First-principles data

Compound & Space group & Theory & Imaginary part of the dielectric constant due to interband transitions at 0.5 eV & Imaginary part of the dielectric constant due to interband transitions at 0.75 eV & Imaginary part of the dielectric constant due to interband transitions at 1 eV & Imaginary part of the dielectric constant due to interband transitions at 1.25 eV & Imaginary part of the dielectric constant due to interband transitions at 1.5 eV & Imaginary part of the dielectric constant due to interband transitions at 2 eV \\
\hline
cubic ZnAuPtMg & F$\bar{4}$3m, No. 216 & r2SCAN & 54 & 35 & 21 & 8.6 & 4.9 & 6.2 \\